DFT results

When Ag1 F6 Sb1 (Fm-3m, cubic) is calculated with PBEsol (remark: without LO-TO splitting), the highest-frequency Γ mode without LO–TO splitting is 609 cm^-1.

We ran MACE-MPA-0 (machine-learned potential) on NaRuO3 (R-3m) (remark: without LO-TO splitting) and found that its highest-frequency Γ mode without LO–TO splitting is 563 cm^-1.

We ran PET-OMat-S (machine-learned potential) on Co5Al6 (Immm) (remark: without LO-TO splitting) and found that its highest-frequency Γ mode without LO–TO splitting is 393 cm^-1.

We ran PET-OMat-S+D3(BJ) (machine-learned potential) on Au3 S1 Se3 V1 (R3m, rhombohedral) (remark: without LO-TO splitting) and found that its highest-frequency Γ mode without LO–TO splitting is 358 cm^-1.

When TaTi2W3Al2 (C2) is calculated with PET-OMat-S (machine-learned potential) (remark: without LO-TO splitting), the highest-frequency Γ mode without LO–TO splitting is 322 cm^-1.

When Ge2SnSeTe2 (Immm) is calculated with PET-OMat-S (machine-learned potential) (remark: without LO-TO splitting), the highest-frequency Γ mode without LO–TO splitting is 120 cm^-1.

When Ge1 I6 K2 (I4/m, tetragonal) is calculated with PBEsol (remark: without LO-TO splitting), the highest-frequency Γ mode without LO–TO splitting is 173 cm^-1.

We ran HSE06 on Eu3 Mg4 Sr1 (P4/mmm, tetragonal) (remark: without LO-TO splitting) and found that its highest-frequency Γ mode without LO–TO splitting is 167 cm^-1.